DFT results

* CdIn₂Se₂Te₂ in C2: HSE computed lowest direct band-gap energy E_dir 1.270 eV
* MnCoNi₆ in P4/mmm, [001] axis strained uniaxially by +1%: GGA-PBEsol lattice constant a 3.473 Å, cell length c 7.073 Å, crystallographic density Dx 9.071 g/cm³, average nearest-neighbor distance ⟨dNN⟩ 2.451 Å, shortest Co–X distance (X in the first shell) 2.450 Å, longest Co bond length in the first coordination shell 2.456 Å
* Mg₃CuS₄ in P-6m2: GGA-PBEsol atomic volume 19.9 Å^3/atom
* ordered Mg₀.₄Zn₀.₆S in R3m, under biaxial strain of +3% in the (0001) plane, other dimensions fixed: GGA-PBE average electron effective mass 0.19 m0
* Ti₂AlN in P6₃/mmc: GGA-PBEsol enthalpy of formation -1.29 eV atom⁻¹
* Ge₂Al₂Te₅ in P-3m1, biaxially strained by +1.2% in the (0001) plane: LDA atomic volume 26.1 Å^3/atom
* Si₄C in Cm, biaxially strained by -0.5% in the (0001) plane: GFN1-xTB (tight binding) computed Eg 0.00 eV; vs expt.: Si0.8C0.2 (alloy, amorphous): band gap 2.0 eV (film, plasma-deposited from SiH4 and C2H4)
* CdGeNSb in P3m1, in the unit cell of CdTiNSb: GGA-PBE lowest zone-centre optic mode frequency (negative when imaginary) 51.06 cm-1
* Pt2ZnCoO4 in P2/m, -1% biaxial strain in the (100) plane: GGA-PBEsol atomic volume 10.5 Å^3/atom
* RbPb₂I₅ in I4/mcm, 6 GPa: PET-MAD-S 1.6 (machine-learned potential) atomic volume 32.6 Å^3/atom
* ordered AlSe₀.₅S₀.₅, 2D form, biaxial in-plane strain ε = +6%: r²SCAN+D4 electron affinity (EA) 3.96 eV
* Hf₂Ti₂C₃N in R-3m, biaxially strained by +1% in the (0001) plane: GGA-PBEsol density of states within about 0.2 eV of the Fermi energy 0.149 states/eV per atom, total energy per atom referenced to zero strain 3.826 meV per atom, mean in-plane stress (negative in compression) 5.660 GPa